Simulation summary

Compound; Case; Functional; Remark; Result
amorphous In-Ga-Zn-O (In:Ga:Zn = 1:4:1); "Ga atom (bonded to 4 O; 2.34 Å from the defect) at interstitial H (charge +1; as a hydroxyl; nearest metals Ga at 2.3 Å, In at 2.8 Å, Ga at 3.0 Å, Zn at 3.1 Å and Ga at 3.2 Å)"; LAK on r²SCAN geometries; "such values missed their lab check; a learned potential made the glass; includes a lasting rearrangement of the glass"; ⁷¹Ga C_Q 18.1 MHz
amorphous In-Ga-O with In:Ga = 1:5; "Ga atom (bonded to 4 O; to 5 O without the defect; 2.26 Å from the defect) at an O vacancy (charge +2; the missing O was bonded to 3 Ga; nearest metals Ga at 2.2 Å, Ga at 2.3 Å, Ga at 2.3 Å, Ga at 3.4 Å and In at 3.4 Å)"; HSE06 on r²SCAN geometries; "such values missed their lab check; a learned potential made the glass"; ⁷¹Ga C_Q 17.8 MHz
amorphous Ga-Zn-O with Ga:Zn = 1:1; "Ga atom (bonded to 4 O; 3.13 Å from the defect) at an O vacancy holding one H (charge -1; as H on metal; the missing O was bonded to 1 Ga and 3 Zn; nearest metals Ga at 1.8 Å, Zn at 2.6 Å, Zn at 2.6 Å, Zn at 2.7 Å and Ga at 2.8 Å)"; DFT-r2SCAN; "such values missed their lab check; a learned potential made the glass; metals trap two of the electrons; includes a lasting rearrangement of the glass"; "⁷¹Ga C_Q 14.1 MHz; ηQ 0.76"
amorphous In-Ga-Zn-O (In:Ga:Zn = 3:2:1); "Ga atom (bonded to 4 O; 3.16 Å from the defect) at an O vacancy holding two H (charge 0; as two H on metals; the missing O was bonded to 1 In and 2 Ga; nearest metals Ga at 2.1 Å, In at 2.1 Å, Ga at 2.4 Å, Ga at 3.2 Å and In at 3.7 Å)"; LAK on r²SCAN geometries; "such values missed their lab check; a learned potential made the glass"; ⁷¹Ga C_Q 22.2 MHz
amorphous Ga-Zn-O with Ga:Zn = 5:1; Ga atom (bonded to 4 O at 1.80 to 1.93 Å), defect-free, melt-quenched sample 7; LAK on r²SCAN geometries; "such values missed their lab check; a learned potential made the glass"; ⁷¹Ga C_Q -19.1 MHz
amorphous In-Ga-Zn-O (In:Ga:Zn = 1:3:2); Ga atom (bonded to 4 O at 1.80 to 1.89 Å), defect-free, melt-quenched sample 6; LAK on r²SCAN geometries; "such values missed their lab check; a learned potential made the glass"; ⁷¹Ga C_Q -17.0 MHz
amorphous Ga-Zn-O with Ga:Zn = 2:1; "Ga atom (bonded to 4 O; 3.30 Å from the defect) at an O vacancy with one H 3.4 Å away (charge +1; as H on metal; the missing O was bonded to 2 Ga and 1 Zn; the metals nearest to the vacant site are Ga at 1.7 Å, Ga at 2.0 Å, Zn at 2.1 Å, Ga at 3.3 Å and Zn at 3.4 Å)"; DFT-r2SCAN; "such values missed their lab check; a learned potential made the glass; the sign means little, as η is near 1"; "⁷¹Ga C_Q 16.5 MHz; ηQ 0.98"
amorphous In-Ga-Zn-O (In:Ga:Zn = 4:1:1); "Ga atom (bonded to 4 O; 3.91 Å from the defect) at an O vacancy with one H 4.1 Å away (charge -1; as H on metal; the missing O was bonded to 3 In and 1 Ga; the metals nearest to the vacant site are In at 1.6 Å, In at 1.7 Å, In at 2.5 Å, In at 3.3 Å and In at 3.4 Å)"; HSE06 on r²SCAN geometries; "such values missed their lab check; a learned potential made the glass; it may ionize in a larger cell; metals trap two of the electrons, and in HSE06 such forms are almost never as stable as charge +1"; ⁷¹Ga C_Q -12.7 MHz